Crystal	Symmetry	Theory	Result
NbRh4Al5	P4/mmm	DFT-r2SCAN	average Bader charge of Nb 0.02 e; average Bader charge of Rh -2.19 e; average Bader charge of Al 1.75 e
ZrMnNi	Imma	DFT-r2SCAN	average Bader charge of Zr 1.25 e; average Bader charge of Mn -0.24 e; average Bader charge of Ni -1.01 e
Tl2IBr	P4/mmm	r2SCAN+rVV10	average Bader charge of Tl 0.63 e; average Bader charge of I -0.57 e; average Bader charge of Br -0.69 e
Mg2CuGa3	Pmm2	DFT-r2SCAN	average Bader charge of Mg 1.60 e; average Bader charge of Cu -0.86 e; average Bader charge of Ga -0.78 e